Calculated properties

At the rev-vdW-DF2 level, the reaction Si3H8* → SiH3SiH2* + SiH3* on Si-terminated Mo3Si(110) precovered with 8.9 Si per nm² (1.35 nm² cell) shows a stretched Si–Si distance of the dissociating bond in the transition state of 2.62 angstrom, an imaginary frequency of the transition state (magnitude, rigid slab) of 254 1/cm, a net Bader charge of the adsorbate at the transition state of 0.03 e and a ZPE correction to the forward barrier of -0.04 eV.
According to r²SCAN+rVV10 on r²SCAN geometries, the recoil ejection of SiF from the surface of Si(110), with one H on each top Si atom, then modified (H replaced by F: 9.6 per nm²) (kick along the outward normal to the group SiF as a whole, which has 3 Si-Si bonds to the surface and whose Si lies 1.34 Å below the highest atom, 1.25 nm² cell at 0 K) (remark: the same calculation in r2SCAN missed its lab check on differences between elements' cohesive energies) has an energy to remove a neutral SiF fragment to infinity without any relaxation of 6.55 eV.